Simulation summary

| Crystal | Space group | Case | Method | Remark | Result |
|---|---|---|---|---|---|
| K2MgH3F | Immm | (010) surface, 10.1 Å film | PBEsol | - | ionization potential 3.59 eV |
| trigonal Sn3Au3CuIn2 | P3m1 | zinc dopant on an indium site (4-fold site), 1-in-8 replacement | HLE17 | - | density of states within about 0.4 eV of the Fermi level 0.366 states/eV per atom |
| monoclinic InRbP (010) | C2/m | t_film = 8.3 Å | optPBE-vdW | doubtful: it includes the strain energy of another functional's geometry | surface energy 0.54 J/m2 |
| triclinic MoNCl3 | P-1 | neutral nitrogen-site vacancy (site 2 of 2), periodic cell with 40 atoms | r2SCAN+rVV10 | - | largest shift of a host atom 0.933 Å |
| monoclinic Zn3Ag2Au6 | C2/m | - | PBEsol | - | volume 16.1 Å³/atom |
| cubic Li2NaSb (110) | Fm-3m | t_film = 12.0 Å | HISS+SOC | doubtful: it includes the strain energy of another functional's geometry | surface energy 0.52 J/m2 |
| tetragonal Ru2La2NaCs3O12 | P-4m2 | - | r2SCAN | - | formation energy -1.86 eV/atom |
| orthorhombic Bi2BaO6 | Fddd | tungsten dopant on a bismuth site, 1-in-8 replacement | WC | doubtful: it includes the strain energy of another functional's geometry | substitution energy -5.22 eV |
| L12 PdCu3 | Pm-3m | - | TM | - | density of states within about 0.4 eV of the Fermi level 0.389 states/eV per atom |
| hexagonal Al2C | P6_3/mmc | neutral antisite aluminum on the carbon sublattice, periodic cell with 54 atoms | SCAN+rVV10 | - | density of states within about 0.4 eV of the Fermi level 0.154 states/eV per atom |
| trigonal Be2MgN2 (10-11) | P-3m1 | t_film = 9.1 Å | r2SCAN | - | electron affinity 0.99 eV |
| cubic Co7Ti4Ge6 | Im-3m | aluminum dopant on a cobalt site (6-fold site), 1-in-14 replacement | PBEsol | - | substitution energy 2.87 eV |
| LiCa2AgCl6 | R3 | neutral Ca vacancy (site 2 of 2), 30-atom cell | M08-HX | - | calculated gap between filled and empty levels 3.302 eV; largest spin moment on one atom 0.444 μB |
| tetragonal Ag4Sr (100) | I4/mmm | t_film = 8.6 Å | r2SCAN+SOC | - | work function 3.32 eV |
| Zr2TiO6 | P42/mnm | (101) surface, 8.5 Å film | HSE06 | - | mean distance to the nearest neighbour 1.899 Å; distance between the film's outermost nuclei 7.538 Å; shortest distance between two atoms 1.783 Å |
| SrVO3 | P21/m | Bi substituting for V, 1 in 6 | HSE06 | doubtful | calculated widest gap near the Fermi level 1.950 eV |